First-principles data

Si<sub>2</sub>CGe (R3m), neutral germanium antisite on the carbon site (site 1 of 2), 32-atom supercell, elemental reference states | PBEsol (remark: doubtful: it includes the strain energy of another functional's geometry) | E<sub>f</sub>: 1.01 eV
CaMgHf2P4 (P4/mmm), neutral Mg vacancy, 32-atom cell, from the pure elements | SevenNet-0 (machine-learned potential) | E<sub>f</sub>: 2.34 eV